We ran DLPNO-CCSD(T)/CBS//B3LYP-D4 plus ωB97M-V/SMD solvation on the In(OH)2(H2O)-AsH2 + H2O2 reaction in water (In–As bond oxidation, cluster model of InAs) (multistep oxidation pathway, [etchant] = 1 M, without additional explicit water) (remark: this method missed its lab check; the change with temperature is unreliable; B3LYP-D4 and ωB97M-V disagree, so the saddle may be misplaced; the metal has fewer neighbors than in many solids, so may react far more easily than its film; the metal may hold too few waters; ωB97M-V's barriers on metals are below measured ones) and found that its log10 of the Eyring rate per bond in s⁻¹ (80 °C, 1 mol/L of etchant) is -3.2.
When V_O–2H complex near the interface of a-ZrO2 on a-Al2O3 (depth in a-Al2O3 = 0.1 Å, relative to interface 1) is calculated with TASK (remark: one site in one model; a nearby site is lower; a lower state of another sort isn't counted; the same calculation in HSE06 missed its lab check), the transition level above valence band of amorphous ZrO2 (+2/0) is 2.76 eV.